Relaxed structures from a DFT study of Ga on In's site next to W on In's site in In2O3 (Ia-3)

They can include metastable forms and reference structures, such as a clean host or a free molecule. Learned potentials proposed many of the starting structures, and made any amorphous part.

A periodic cell (GaIn62O96W, charge +3), relaxed in HSE06:
160
Lattice="-10.1395 0 10.1395 -10.1395 0 -10.1395 0 -10.1395 -10.1395" pbc="T T T"
In -10.453 -10.115 -17.702
O -8.941 -9.008 -16.769
O -11.72 -8.931 -16.378
In -10.128 -7.588 -15.54
In -7.605 -9.798 -15.206
O -13.645 -8.931 -14.102
O -9.021 -8.576 -14.006
O -11.26 -6.631 -14.023
O -6.265 -9.011 -13.637
In -4.76 -10.11 -12.685
In -12.67 -7.604 -12.669
In -7.605 -7.605 -12.663
In -10.466 -5.081 -12.684
O -11.319 -9.023 -11.701
O -8.923 -6.189 -11.697
O -14.087 -8.576 -11.338
O -6.101 -6.687 -11.304
O -11.694 -6.245 -11.257
O -11.267 -3.487 -11.344
O -8.542 -8.938 -11.226
O -3.946 -8.581 -11.103
In -10.141 -7.609 -10.471
In -12.674 -9.807 -10.137
W -2.562 -9.812 -10.116
In -7.601 -5.419 -10.143
In -12.674 -4.715 -10.14
Ga -5.162 -7.478 -9.873
In -15.209 -7.61 -9.804
In -10.086 -2.586 -9.837
O -11.819 -1.059 -9.231
O -6.348 -8.859 -9.117
O -3.636 -6.454 -9.116
O -16.802 -8.947 -9.034
O -1.186 -8.63 -9.032
O -13.644 -6.244 -9.021
O -8.564 -3.888 -9.021
O -11.263 -8.579 -8.938
O -9.007 -6.648 -8.94
O -14.089 -3.479 -8.941
O -3.602 -9.321 -8.688
O -14.027 -9.024 -8.574
O -16.404 -6.188 -8.579
O -6.237 -6.217 -8.64
O -11.326 -3.871 -8.583
O -9.034 -1.126 -8.6
In -10.477 -10.138 -7.604
In -17.726 -7.593 -7.589
In -12.678 -7.606 -7.607
In -7.563 -7.594 -7.619
In -2.528 -7.561 -7.61
In -14.876 -5.081 -7.593
In -9.792 -5.069 -7.601
In -4.761 -5.09 -7.608
In -12.699 -2.568 -7.565
In -7.611 -2.536 -7.596
O -8.915 -9.011 -6.655
O -1.199 -6.186 -6.656
O -14.015 -1.103 -6.657
O -11.332 -6.171 -6.637
O -6.276 -3.966 -6.638
O -16.409 -3.949 -6.642
O -16.322 -8.577 -6.254
O -6.147 -8.586 -6.303
O -3.957 -6.65 -6.295
O -14.088 -6.642 -6.251
O -9.037 -3.494 -6.271
O -11.269 -1.547 -6.335
O -11.705 -8.935 -6.168
O -18.713 -6.259 -6.177
O -8.56 -6.267 -6.192
O -13.658 -3.882 -6.175
O -3.517 -3.885 -6.183
O -6.641 -1.195 -6.189
In -10.135 -7.597 -5.418
In -15.222 -2.533 -5.407
In -5.068 -2.535 -5.406
In -7.605 -9.796 -5.082
In -12.668 -5.417 -5.07
In -2.539 -5.41 -5.072
In -17.743 -4.726 -5.067
In -7.606 -4.726 -5.072
In -12.685 -0.327 -5.073
In -15.226 -7.584 -4.727
In -5.071 -7.603 -4.723
In -10.141 -2.53 -4.739
O -6.635 -6.267 -3.961
O -11.7 -3.876 -3.969
O -1.551 -3.871 -3.971
O -8.568 -1.194 -3.956
O -9.057 -8.588 -3.862
O -16.779 -6.26 -3.924
O -16.321 -3.507 -3.877
O -6.175 -3.496 -3.873
O -14.092 -1.558 -3.886
O -13.634 -8.932 -3.848
O -11.269 -6.659 -3.841
O -3.943 -1.542 -3.812
O -6.282 -9.023 -3.514
O -14.029 -6.176 -3.497
O -3.872 -6.166 -3.503
O -19.082 -3.953 -3.502
O -8.939 -3.956 -3.514
O -11.329 -1.114 -3.54
In -2.513 -2.564 -2.578
In -7.618 -7.599 -2.548
In -12.739 -7.538 -2.501
In -15.554 -5.057 -2.529
In -10.473 -5.062 -2.548
In -5.415 -5.067 -2.542
In -17.723 -2.542 -2.546
In -12.673 -2.537 -2.541
In -7.605 -2.537 -2.545
In -14.868 0.001 -2.535
In -9.792 -0.004 -2.532
O -8.952 -6.186 -1.557
O -14.005 -3.966 -1.561
O -3.887 -3.863 -1.557
O -16.409 -1.109 -1.561
O -6.18 -1.136 -1.543
O -11.565 -9.195 -1.348
O -6.198 -6.642 -1.2
O -11.254 -3.534 -1.201
O -19.144 -1.577 -1.204
O -8.987 -1.556 -1.198
O -8.694 -8.955 -1.123
O -11.706 -6.325 -1.088
O -16.769 -3.893 -1.117
O -6.648 -3.888 -1.12
O -13.644 -1.207 -1.114
O -3.399 -1.015 -0.965
In -10.11 -7.559 -0.307
In -5.134 -2.589 -0.304
In -15.208 -2.541 -0.335
In -7.605 -5.414 0.009
In -12.7 -4.76 -0.002
In -17.752 -0.341 -0.004
In -7.562 -0.308 -0.002
In -10.138 -2.533 0.326
O -8.582 -3.869 1.111
O -11.701 -1.213 1.124
O -9.035 -6.64 1.225
O -14.103 -3.57 1.198
O -16.35 -1.573 1.196
O -6.199 -1.541 1.197
O -11.359 -3.989 1.55
O -8.923 -1.08 1.549
In -9.796 -5.052 2.54
In -12.672 -2.55 2.543
In -7.625 -2.528 2.54
In -15.554 -0.004 2.535
In -5.416 -0.02 2.532
O -14.016 -1.118 3.536
O -9.028 -3.502 3.871
O -11.259 -1.557 3.893
O -6.636 -1.193 3.948
In -12.668 -0.324 5.083
In -10.127 -2.535 5.403
O -8.567 -1.204 6.172
O -11.338 -1.084 6.675
In -9.767 -0.042 7.589

A periodic cell (GaIn62O96W, charge +3), relaxed in DD-r2SCAN (23.2% exact exchange):
160
Lattice="-10.079 0 10.079 -10.079 0 -10.079 0 -10.079 -10.079" pbc="T T T"
In -10.39 -10.059 -17.595
O -8.887 -8.958 -16.669
O -11.651 -8.878 -16.279
In -10.07 -7.545 -15.446
In -7.56 -9.741 -15.113
O -13.563 -8.876 -14.02
O -8.971 -8.525 -13.92
O -11.191 -6.592 -13.937
O -6.231 -8.96 -13.553
In -4.734 -10.052 -12.608
In -12.596 -7.559 -12.592
In -7.56 -7.559 -12.587
In -10.405 -5.05 -12.606
O -11.255 -8.972 -11.63
O -8.868 -6.148 -11.627
O -14.007 -8.525 -11.271
O -11.199 -3.466 -11.277
O -8.492 -8.882 -11.154
O -6.058 -6.651 -11.239
O -11.625 -6.21 -11.186
O -3.922 -8.538 -11.034
In -10.081 -7.564 -10.407
W -2.548 -9.752 -10.053
In -12.599 -9.749 -10.074
In -7.556 -5.386 -10.083
In -12.6 -4.689 -10.079
Ga -5.133 -7.433 -9.811
In -10.029 -2.569 -9.777
In -15.119 -7.565 -9.744
O -11.75 -1.061 -9.165
O -6.309 -8.804 -9.067
O -3.615 -6.422 -9.067
O -16.703 -8.891 -8.981
O -1.181 -8.585 -8.98
O -13.564 -6.209 -8.969
O -8.512 -3.863 -8.969
O -11.193 -8.527 -8.881
O -8.955 -6.609 -8.885
O -14.007 -3.459 -8.883
O -3.584 -9.264 -8.627
O -6.201 -6.179 -8.589
O -13.941 -8.973 -8.521
O -16.31 -6.148 -8.525
O -11.259 -3.853 -8.53
O -8.976 -1.118 -8.548
In -10.415 -10.078 -7.556
In -12.602 -7.561 -7.56
In -7.519 -7.551 -7.574
In -2.519 -7.519 -7.562
In -4.734 -5.059 -7.561
In -9.734 -5.039 -7.555
In -7.567 -2.521 -7.55
In -17.621 -7.548 -7.541
In -14.788 -5.05 -7.546
In -12.621 -2.551 -7.52
O -8.86 -8.96 -6.615
O -11.267 -6.131 -6.597
O -1.197 -6.15 -6.616
O -16.314 -3.928 -6.602
O -6.242 -3.945 -6.598
O -13.928 -1.094 -6.614
O -6.109 -8.533 -6.266
O -3.938 -6.611 -6.257
O -11.197 -1.541 -6.294
O -16.222 -8.527 -6.217
O -14.008 -6.603 -6.215
O -8.508 -6.232 -6.153
O -8.986 -3.474 -6.234
O -11.636 -8.879 -6.126
O -18.603 -6.224 -6.135
O -13.576 -3.856 -6.134
O -3.497 -3.861 -6.143
O -6.603 -1.191 -6.147
In -10.074 -7.551 -5.385
In -15.131 -2.518 -5.373
In -5.04 -2.52 -5.372
In -7.56 -9.738 -5.049
In -12.594 -5.384 -5.038
In -2.524 -5.378 -5.04
In -17.638 -4.697 -5.035
In -7.562 -4.698 -5.039
In -12.609 -0.326 -5.04
In -5.042 -7.557 -4.693
In -15.135 -7.54 -4.698
In -10.08 -2.516 -4.709
O -16.68 -6.224 -3.903
O -6.597 -6.232 -3.937
O -11.632 -3.851 -3.945
O -1.544 -3.846 -3.948
O -16.221 -3.485 -3.85
O -14.01 -1.549 -3.858
O -8.517 -1.19 -3.932
O -13.554 -8.878 -3.826
O -9.006 -8.536 -3.835
O -11.198 -6.62 -3.816
O -6.137 -3.476 -3.845
O -3.926 -1.534 -3.788
O -6.246 -8.973 -3.49
O -13.943 -6.138 -3.475
O -3.848 -6.127 -3.48
O -18.968 -3.931 -3.479
O -8.885 -3.935 -3.49
O -11.264 -1.105 -3.514
In -2.502 -2.547 -2.559
In -7.572 -7.555 -2.529
In -12.658 -7.496 -2.488
In -15.461 -5.028 -2.513
In -10.411 -5.032 -2.53
In -5.384 -5.037 -2.523
In -17.62 -2.526 -2.529
In -12.597 -2.523 -2.522
In -7.56 -2.522 -2.527
In -14.78 0.001 -2.518
In -9.735 -0.004 -2.514
O -13.92 -3.947 -1.55
O -16.314 -1.101 -1.551
O -8.897 -6.146 -1.546
O -3.864 -3.845 -1.546
O -6.148 -1.127 -1.531
O -11.491 -9.141 -1.346
O -6.159 -6.603 -1.192
O -11.186 -3.514 -1.192
O -19.037 -1.566 -1.198
O -8.937 -1.547 -1.188
O -8.639 -8.9 -1.111
O -11.638 -6.291 -1.077
O -16.67 -3.868 -1.107
O -6.61 -3.863 -1.108
O -13.563 -1.202 -1.102
O -3.377 -1.02 -0.96
In -10.049 -7.515 -0.307
In -5.102 -2.572 -0.3
In -15.118 -2.526 -0.331
In -7.561 -5.381 0.011
In -12.626 -4.735 0.001
In -17.647 -0.338 -0.003
In -7.517 -0.304 0.001
In -10.078 -2.518 0.326
O -8.532 -3.844 1.105
O -11.633 -1.208 1.116
O -8.987 -6.604 1.222
O -14.023 -3.55 1.194
O -16.25 -1.564 1.192
O -6.157 -1.531 1.195
O -11.295 -3.97 1.543
O -8.868 -1.07 1.542
In -9.739 -5.022 2.529
In -12.599 -2.535 2.529
In -7.579 -2.512 2.527
In -15.462 -0.005 2.521
In -5.382 -0.018 2.52
O -13.932 -1.109 3.515
O -8.977 -3.48 3.848
O -11.191 -1.548 3.868
O -6.596 -1.187 3.929
In -12.596 -0.322 5.052
In -10.069 -2.519 5.373
O -8.519 -1.196 6.135
O -11.276 -1.075 6.636
In -9.715 -0.039 7.546

A periodic cell (GaIn62O96W, charge +3), relaxed in r2SCAN:
160
Lattice="-10.1569 0 10.1569 -10.1569 0 -10.1569 0 -10.1569 -10.1569" pbc="T T T"
In -10.472 -10.134 -17.732
O -8.957 -9.025 -16.799
O -11.744 -8.948 -16.405
In -10.148 -7.603 -15.566
In -7.619 -9.815 -15.23
O -13.668 -8.947 -14.126
O -9.039 -8.59 -14.029
O -11.279 -6.644 -14.046
O -6.278 -9.028 -13.657
In -4.769 -10.127 -12.704
In -12.693 -7.617 -12.69
In -7.619 -7.617 -12.684
In -10.487 -5.089 -12.704
O -11.341 -9.04 -11.721
O -8.939 -6.198 -11.718
O -14.113 -8.59 -11.356
O -11.288 -3.491 -11.363
O -6.108 -6.702 -11.325
O -11.717 -6.257 -11.274
O -8.557 -8.951 -11.242
O -3.953 -8.599 -11.115
In -10.159 -7.622 -10.488
In -12.696 -9.823 -10.152
In -7.615 -5.428 -10.161
In -12.697 -4.725 -10.156
W -2.567 -9.83 -10.131
Ga -5.172 -7.49 -9.89
In -10.108 -2.588 -9.851
In -15.236 -7.623 -9.818
O -11.838 -1.071 -9.236
O -6.357 -8.873 -9.137
O -3.644 -6.467 -9.135
O -16.833 -8.961 -9.048
O -11.281 -8.592 -8.951
O -1.19 -8.648 -9.049
O -9.023 -6.661 -8.955
O -13.667 -6.257 -9.036
O -8.577 -3.894 -9.037
O -14.112 -3.484 -8.954
O -3.61 -9.341 -8.692
O -6.247 -6.23 -8.657
O -14.05 -9.041 -8.585
O -16.433 -6.197 -8.59
O -11.345 -3.884 -8.594
O -9.047 -1.127 -8.612
In -17.757 -7.606 -7.599
In -12.7 -7.619 -7.618
In -7.576 -7.61 -7.634
In -2.538 -7.578 -7.624
In -14.901 -5.089 -7.604
In -9.809 -5.079 -7.614
In -4.769 -5.1 -7.62
In -12.717 -2.569 -7.58
In -7.626 -2.54 -7.608
O -8.931 -9.028 -6.667
O -1.204 -6.199 -6.669
O -16.438 -3.957 -6.654
O -6.289 -3.975 -6.65
O -14.037 -1.105 -6.667
O -11.352 -6.181 -6.648
O -16.349 -8.592 -6.264
O -6.158 -8.599 -6.312
O -14.114 -6.655 -6.261
O -3.967 -6.665 -6.305
O -9.054 -3.501 -6.281
O -11.285 -1.553 -6.34
O -11.727 -8.95 -6.176
O -18.746 -6.27 -6.184
O -8.572 -6.28 -6.203
O -13.679 -3.887 -6.183
O -3.524 -3.893 -6.192
O -6.655 -1.199 -6.197
In -10.151 -7.61 -5.427
In -15.247 -2.538 -5.416
In -5.079 -2.54 -5.414
In -7.619 -9.814 -5.088
In -12.691 -5.426 -5.076
In -2.544 -5.421 -5.08
In -17.774 -4.733 -5.074
In -7.62 -4.735 -5.079
In -12.706 -0.33 -5.079
In -15.252 -7.598 -4.733
In -5.082 -7.616 -4.729
In -10.158 -2.535 -4.745
O -6.65 -6.279 -3.966
O -11.723 -3.883 -3.974
O -1.559 -3.877 -3.977
O -8.582 -1.198 -3.961
O -13.657 -8.948 -3.853
O -9.075 -8.601 -3.866
O -16.811 -6.271 -3.931
O -16.349 -3.511 -3.881
O -6.186 -3.502 -3.877
O -14.117 -1.563 -3.889
O -11.287 -6.674 -3.846
O -3.956 -1.546 -3.819
O -6.293 -9.041 -3.516
O -14.052 -6.186 -3.5
O -3.879 -6.177 -3.507
O -19.116 -3.96 -3.505
O -8.955 -3.964 -3.516
O -11.349 -1.115 -3.54
In -2.523 -2.566 -2.577
In -12.757 -7.555 -2.503
In -7.631 -7.614 -2.549
In -15.581 -5.066 -2.532
In -10.492 -5.072 -2.55
In -5.426 -5.077 -2.543
In -17.757 -2.544 -2.549
In -12.694 -2.542 -2.542
In -7.618 -2.541 -2.547
In -14.894 0 -2.538
In -9.809 -0.004 -2.533
O -8.968 -6.195 -1.559
O -14.029 -3.975 -1.563
O -3.895 -3.875 -1.56
O -16.439 -1.11 -1.563
O -6.194 -1.136 -1.545
O -11.579 -9.215 -1.357
O -6.209 -6.655 -1.2
O -11.274 -3.54 -1.2
O -19.183 -1.579 -1.205
O -9.003 -1.56 -1.196
O -8.704 -8.97 -1.121
O -11.727 -6.336 -1.087
O -16.801 -3.898 -1.117
O -6.662 -3.893 -1.118
O -13.667 -1.209 -1.113
O -3.405 -1.029 -0.97
In -10.128 -7.574 -0.308
In -5.139 -2.591 -0.303
In -15.236 -2.546 -0.335
In -7.619 -5.423 0.011
In -12.723 -4.771 0.001
In -17.784 -0.341 -0.002
In -7.574 -0.307 0.001
In -10.155 -2.538 0.329
O -8.596 -3.875 1.115
O -11.724 -1.216 1.127
O -9.054 -6.654 1.231
O -14.13 -3.574 1.203
O -16.378 -1.577 1.2
O -6.206 -1.544 1.203
O -11.38 -3.998 1.556
O -8.938 -1.08 1.555
In -9.813 -5.061 2.548
In -12.696 -2.555 2.548
In -7.637 -2.531 2.546
In -15.583 -0.005 2.54
In -10.497 0.001 2.543
In -5.423 -0.018 2.538
O -14.041 -1.12 3.541
O -9.045 -3.506 3.88
O -11.279 -1.562 3.9
O -6.647 -1.195 3.958
In -12.693 -0.325 5.092
In -10.148 -2.539 5.416
O -8.584 -1.204 6.185
O -11.363 -1.086 6.688
In -9.792 -0.038 7.606
